compound & symmetry & functional & remark & result \\
\hline
baddeleyite-type TiO$_{2}$ & P2$_{1}$/c, monoclinic & GGA-PBE & - & lowest optical phonon at the zone centre (negative if imaginary) 124.8 cm⁻¹ \\
VMn3O8 & C2/m & PET-OMat-S (machine-learned potential) & without LO-TO splitting & top optical phonon 700 cm-1 \\